Calculated properties

formula, symmetry, system, functional, remark, result
RhCoZnAl, F4̄3m, "V_{Al}⁰ defect, 32-site supercell", r2SCAN, -, density of electronic states g(E) within roughly 0.4 eV on either side of the Fermi level 0.444 states/eV per atom; spin polarisation near the Fermi level -40.81 %; total spin magnetic moment of the cell 7.265 μB; largest on-site spin moment 1.364 μB
InGa₇Te₄S₄, P3m1, "As_{Te} defect (site 2 of 4), 1 out of 12", PET-OMAD-S+D3(BJ) (machine-learned potential), -, substitution energy 0.54 eV
TaNbGe₄(100) slab, C2/m, film 8.5 angstroms in thickness, PBEsol, -, electron work function 4.22 eV
Zr₆NiCl₁₅, Im3̄m, "S_{Cl} defect (site 1 of 2), 1 out of 30", WC, doubtful: it includes the strain energy of another functional's geometry, substitution energy 0.83 eV
AgAlS₂, P3m1, "Te_{S} defect (4-fold site), 12.5% Te doping", HSE06, -, "unit-cell parameter a 3.597 Å; lattice parameter c 6.955 Å; doped-site bond distance d_avg, averaged over the 4 nearest neighbours 2.633 Å; change in cell volume per atom 5.969 %"
Hf₂TiSi₂, P4/mbm, "Ti_{Hf}⁰ defect, 30-site supercell", r2SCAN, -, density of electronic states g(E) within roughly 0.4 eV on either side of the Fermi level 0.731 states/eV per atom
Mg2Rh6C, Fm-3m, -, r2SCAN, -, mean atomic volume 13.5 Å³ per atom
YNb2Al4, I4/mmm, "neutral Y-on-Al antisite, 28-atom cell", r2SCAN, -, average outward breathing displacement of the defect's nearest neighbours 0.091 Å; greatest distance moved by any host atom 0.260 Å
MgCd₂Hg₂S₅(100) slab, I4̄m2, film 6.2 angstroms in thickness, HISS+SOC, -, calculated band gap 2.54 eV
Au2SnBi, P-6m2, "(11-20) surface, 4.5 Å film", r2SCAN+SOC, doubtful: it includes the strain energy of another functional's geometry, specific surface energy 0.44 J/m^2
Pt₃Al, I4/mcm, "Mg_{Al} defect, 12.5% Mg doping", HSE06, -, density of electronic states g(E) within roughly 0.4 eV on either side of the Fermi level 0.426 states/eV per atom
SrPdSn₃, I4mm, "Zr_{Sr} defect, 1 out of 5", HISS, -, density of electronic states g(E) within roughly 0.4 eV on either side of the Fermi level 0.294 states/eV per atom
Pt12GaSn3, P4/mmm, "neutral Ga-on-Pt antisite (site 3 of 5), 32-atom cell, from the pure elements", PET-OMat-S (machine-learned potential), -, defect formation energy 0.49 eV
Sc₅Co₂Ag, Fmmm, -, TASK, -, density of electronic states g(E) within roughly 0.4 eV on either side of the Fermi level 0.865 states/eV per atom
In₃Al₂P₃Sb₂, R3m, -, PBEsol, -, ΔHf -0.16 eV atom⁻¹
YLuCl₅F, I4mm, -, r2SCAN, -, density 2.967 g cm⁻³; average distance from each atom to its closest neighbor 2.422 Å; unit-cell parameter a 7.368 Å; lattice parameter c 9.488 Å; average distance from F to its 2 nearest neighbors 2.164 Å; average distance from Cl to its 2 nearest neighbors 2.607 Å
La₆NO₅, C2/m, "V_{O}⁰ defect (site 1 of 3), 36-site supercell", PBEsol, -, density of electronic states g(E) within roughly 0.4 eV on either side of the Fermi level 0.498 states/eV per atom
LaPdGeP(100) slab, P4/nmm, film 8.3 angstroms in thickness, vdW-DF-cx, -, density of electronic states g(E) within roughly 0.2 eV on either side of the Fermi level 0.471 states/eV per atom
Mg₂RhAu, P4/mmm, "Mg_{Rh}⁰ defect, 32-site supercell", HSE06, -, density of electronic states g(E) within roughly 0.4 eV on either side of the Fermi level 0.241 states/eV per atom
Y3Pt2Ni, P4/mmm, "(110) surface, 12.1 Å film", PBEsol, -, density of electronic states g(E) within roughly 0.2 eV on either side of the Fermi level 0.663 states/eV per atom
Au₅Sb₃, Pmm2, "V_{Sb}⁰ defect (site 1 of 3), 32-site supercell", optB88-vdW, -, density of electronic states g(E) within roughly 0.4 eV on either side of the Fermi level 0.401 states/eV per atom
Ti₂Nb₈Ge₃Si₃, P1, "Ge_{Nb}⁰ defect (site 2 of 4), 32-site supercell", OFR2, -, density of electronic states g(E) within roughly 0.4 eV on either side of the Fermi level 0.628 states/eV per atom
Sc3AlN4, P-43m, -, LDA, -, bulk modulus 166 GPa
Ba2LaRuO6, P-1, "Br substituting for O (site 3 of 3), 1 in 18", HSE06, not the ground state; doubtful, calculated largest spacing between adjacent energy levels near the Fermi level 1.330 eV